First-principles data

Formula; Symmetry; Case; Method; Remark; Energy required to interchange two atoms on nearby lattice sites [eV]
tetragonal AgAu2Sc3; #123; Ag–Au antisite pair, charge: 0; DFT (r2SCAN); -; -0.17
monoclinic CoGe; #12; Co–Ge antisite pair, charge: 0; DFT (r2SCAN); -; 1.90
cubic NiRh2S4; #227; Ni–Rh antisite pair, charge: 0; DFT (r2SCAN); -; 0.62
BaSc2Si3O10; P21/m; Ba and Sc on each other's sites, charge: 0; DFT (r2SCAN); -; 3.70
hexagonal AgC3Zr4; #194; Ag–Zr antisite pair, charge: 0; DFT (r2SCAN); -; 2.84
triclinic FeMo3S4; #2; Fe–Mo antisite pair, charge: 0; DFT (r2SCAN); -; 1.81
W2N; P63/mmc; N and W on each other's sites, charge: 0; DFT (r2SCAN); ends as another defect, in which an exchanged atom lies far from the site that it was given; 9.78
cubic CInY3; #221; In–Y antisite pair, charge: 0; DFT (r2SCAN); -; 5.93
tetragonal O4TiZn2; -; Ti–Zn antisite pair, charge: 0; DFT (r2SCAN); -; 0.49
Ba2Bi2O5; P21/c; Ba and Bi on each other's sites, charge: 0; DFT (r2SCAN); -; 1.43
trigonal MoNiP8; #163; Mo–Ni antisite pair, charge: 0; DFT (r2SCAN); -; 4.09
Nb7Ni6 mu phase; -; Nb–Ni antisite pair, charge: 0; DFT (r2SCAN); -; 0.46
triclinic O9P3Ru; #2; O–P antisite pair, charge: 0; DFT (r2SCAN); ends as another defect, in which an exchanged atom lies far from the site that it was given; 11.12
tetragonal AlAu4Ga3La2; #115; Al–Ga antisite pair, charge: 0; DFT (r2SCAN); -; -0.07
tetragonal AgAlSe4Zn2; #121; Ag–Zn antisite pair, charge: 0; DFT (r2SCAN); -; 0.32
SnVO2; C2/m; Sn and V on each other's sites, charge: 0; r²SCAN+U; -; 1.16
cubic Ru4Sb12Sr; #204; Sb–Sr antisite pair, charge: 0; DFT (r2SCAN); ends as another defect, in which an exchanged atom lies far from the site that it was given; 2.69
pseudolyonsite (Cu3O8V2); -; Cu–V antisite pair, charge: 0; DFT (r2SCAN); -; 2.87
trigonal MgO8Zn7; #156; Mg–Zn antisite pair, charge: 0; DFT (r2SCAN); -; 0.01
trigonal AgP2S6Sc; #163; Ag–Sc antisite pair, charge: 0; r²SCAN+rVV10; -; 0.67
FeB-type SiTi; -; Si–Ti antisite pair, charge: 0; DFT (r2SCAN); -; 4.79
Cu2O; Cmcm; Cu and O on each other's sites, charge: 0; DFT (r2SCAN); ends as another defect, in which an exchanged atom lies far from the site that it was given; 1.37
cubic Ba4P4Si; #218; Ba–Si antisite pair, charge: 0; r²SCAN+rVV10; ends as another defect, in which an exchanged atom lies far from the site that it was given; 4.54
triclinic Cu3Nb2O8; #2; Cu–Nb antisite pair, charge: 0; DFT (r2SCAN); -; 1.87